Simulation summary

compound  space group  system  method  E_vac − E_CBM [eV]
PbCdSnTe3 (010) surface  Imm2  9.4 Å thick  BEEF-vdW  4.4
CsHg2GaSe4 (001) surface  I222  13.7 Å thick  r2SCAN+SOC  3.8
BaSO4 (001) surface  Pnma  3.6 Å thick  r2SCAN meta-GGA  1.5
InAlS2 (010) surface  Ima2  18.0 Å thick  HISS  3.5